TaWMo (Fmm2) was studied in DFT-PBEsol, where its a-axis lattice constant equals 3.175 Å, its lattice parameter b equals 4.538 Å, its length of lattice vector c equals 13.41 Å, its mass per unit volume equals 15.83 g cm⁻³, its average nearest-neighbor distance equals 2.713 Å and its minimum atomic pair distance r_min equals 2.688 Å. Within BLYP, hafnium germanate (Cmmm, #65) is found to have a conduction-band effective mass of 0.34 m_0. A (001) film of AuSn4 (about 10 Å thick, with Pb for the outermost Sn) was studied in DFT-r2SCAN, where its calculated band gap equals 0.00 eV. Within CHGNet 0.3.0 (machine-learned potential), hcp nickel (101̄0) (4.3 Å thick film) is found to have a surface energy of 1.91 J m-2. Measurements on Ni (Fm-3m) find a mean surface energy of 1.86 J/m² (in ultra high vacuum or helium). β-Ga2O3 (C2/m) was studied in MACE-MPA-0 (machine-learned potential), where its E_form equals -2.02 eV/atom. Experiment gives it a formation enthalpy of -1080 kJ/mol (298 K). PbRuO₃ (I4/mcm, #140) was studied in DFT-PBE, where its D(E) averaged from about 0.4 eV below to about 0.4 eV above EF equals 0.595 states/eV per atom, its spin polarisation in the vicinity of the Fermi level equals -26.27 % and its largest local spin magnetic moment μ_spin equals 0.963 μ_B. Within CHGNet 0.3.0 (machine-learned potential), the (100) surface of TiIrO4 (Cmmm) (12.8 Å film) is found to have a surface energy of 0.70 J m-2. A sheet of GaGeTe (R-3m) (1 layer) was studied in DFT-HSE06, where its calculated band gap equals 1.59 eV.